DFT results

| Formula | Space group | System | Functional | Result |
|---|---|---|---|---|
| (11-20) Pb5SSe2Te2 surface | R3m | film 4.4 angstroms in thickness | PBEsol | mean NN distance 2.820 Å; extent of the slab's atomic coordinates along the surface normal 2.425 Å; minimum distance between any two atoms 2.697 Å |
| (001) rock-salt CsCl surface | - | film 10.4 angstroms in thickness | LDA | conduction band minimum below the vacuum level 1.45 eV |